Simulation summary

When Ta2W4Ga5B3 in C2, #5 is calculated with DFT-PBEsol (remark: doubtful: the cell and its end members may not have kept one structure), the alloy formation enthalpy from the Immm parent compounds TaW2B4 and TaW2Ga4 is 282.1 meV atom⁻¹.